r2SCAN on r2SCAN+rVV10 geometries gives a surface Co atom (bonded to 7 Si, and to Ti of the adsorbate; 0.6 Å below the adsorbate-free surface's top heavy atom) beside intact adsorbed Ti(NMe2)4 on clean CoSi$_{2}$(111) surface with Si–Co–Si trilayer termination (surface coverage 0.91 nm⁻²) a Bader charge of Co (ground state) of -1.17 e and a Bader charge of Co (with the core hole, counting its charge) of -0.87 e.
r2SCAN on r2SCAN+rVV10 geometries gives a surface Co atom (bonded to 9 Co, and to C of the adsorbate; 0.2 Å above the adsorbate-free surface's top heavy atom; one of 2 alike) beside reacted W(CO)6 (split into C5O5W (on Co) and CO (on Co)) on bare Co(0001) (coverage 1.19 per nm²) (remark: other products may be lower) a Bader charge of Co (ground state) of 0.12 e, a Bader charge of Co (with the core hole, counting its charge) of 0.01 e, a local spin moment of Co (ground state) of 1.61 μB, a local spin moment of Co (with the core hole) of 0.32 μB and a range of the initial-state Co 2p3/2 shifts over the like atoms (highest less lowest) of 0.19 eV.
r²SCAN gives vacancy-mediated cobalt diffusion in tantalum diboride in No. 191 (Ta-site substitutional–vacancy pair, vacancy also on the Ta site) a Bader charge of Co (at the transition state) of 0.06 e, a magnetic moment of Co (at the transition state) of 0.0 μB, a relaxation volume (at the transition state) of 0.0 Å³, a shortest Co-B distance (at the transition state) of 2.02 Å and a shortest Co-Ta distance (at the transition state) of 2.55 Å.